Fe₅CoNi [Cm, #8], -4.5% biaxial strain in the (100) plane
functional: LDA
mean density of states in a window of roughly ±0.2 eV centred on EF: 1.227 states/eV per atom
spin polarization near EF: -42.22 %
max. atomic spin moment ms: 2.507 μB